Simulation summary

formula	theory	remark	per-path rate constant for hopping in the lowest-barrier direction at 25 °C [s⁻¹]	per-path rate constant for hopping in the lowest-barrier direction at 100 °C [s⁻¹]	per-path rate constant for hopping in the lowest-barrier direction at 250 °C [s⁻¹]	per-path rate constant for hopping in the lowest-barrier direction at 400 °C [s⁻¹]
single Ni adatom on the Ni(100) surface	transition-state theory on r²SCAN+rVV10 with RPBE's prefactor	this method missed its lab check on barriers	0.53	200	170000	7.4e+06